Calculated properties

## perovskite-structured BaSnO$_3$, I4/mcm film in (001) orientation, strained -3% along both in-plane directions
r2SCAN+rVV10 results
remark: not checked against measurements
mean bond length of Ba: 2.856 Å
shortest bond of Ba: 2.783 Å
effective coordination number of Ba: 11.4
largest displacement of Ba from its ideal site: 0.00 Å
mean bond length of Sn: 2.034 Å
shortest bond of Sn: 2.007 Å